{"compound": "B on Si's site near the interface of HfO2/SiO2 on Si0.75Ge0.25(001) strained to Si", "system": "0.0 Å into the Si0.75Ge0.25 from interface 1, the upper (001) face of Si0.75Ge0.25 against SiO2", "method": "r2SCAN meta-GGA", "remark": "one site in one model; the same calculation in HSE06 missed its lab check", "transition level above valence band of Si0.75Ge0.25 (0/-1) [eV]": 0.16}
{"compound": "interstitial H near the interface of pseudomorphic Si on Si0.75Ge0.25(001)", "system": "bonded to 2 Si (charge +1) or 1 Si (charge -1), 6.8 Å into Si from interface 1", "method": "HISS", "remark": "one site in one model; a metastable level in HSE06; the same calculation in HSE06 missed its lab check", "transition level above valence band of Si0.75Ge0.25 (0/-1) [eV]": 0.72}